KCr2F7 in Cmmm by r2SCAN+rVV10 (remark: not the ground state; doubtful: it includes the strain energy of another functional's geometry) -> formation energy from the elements -3.0 eV atom⁻¹
BeSiP2 in Amm2 by PET-OMat-S (machine-learned potential) -> formation energy from the elements -0.3 eV atom⁻¹
Ni2Ru5Si2Ge2 in P3m1 by PET-OMat-S (machine-learned potential) -> formation energy from the elements -0.2 eV atom⁻¹
silver antimony sulfide in P4mm by PBEsol+D3 -> formation energy from the elements -0.2 eV atom⁻¹ [expt.: AgSbS2 (phase not stated): formation enthalpy -103 kJ/mol (298 K, EMF)]
Zn2Cd3MgTe6 in Cm by r²SCAN -> formation energy from the elements -0.6 eV atom⁻¹
Al5RuSc in P4/mmm by GGA-PBEsol -> formation energy from the elements -0.5 eV atom⁻¹
Mg3MnO4 in Cmmm by HSE06 -> formation energy from the elements -2.6 eV atom⁻¹
BiSb3Te6 in C2/c by GAM (remark: doubtful: it includes the strain energy of another functional's geometry) -> formation energy from the elements 0.2 eV atom⁻¹
CdPbZr4C2 in P-6m2 by rSCAN (remark: doubtful: it includes the strain energy of another functional's geometry) -> formation energy from the elements -0.8 eV atom⁻¹
ordered GeSe0.25S0.75 in P1 by HSE06 (remark: doubtful: it includes the strain energy of another functional's geometry) -> formation energy from the elements -0.2 eV atom⁻¹
In5SbSe9 in P31m by r2SCAN+D4 (remark: doubtful: it includes the strain energy of another functional's geometry) -> formation energy from the elements -0.6 eV atom⁻¹
Pd4W3V5 in I4mm, ordered I4mm structure with 67% unlike-atom pairs by GGA-PBEsol -> formation energy from the elements -0.1 eV atom⁻¹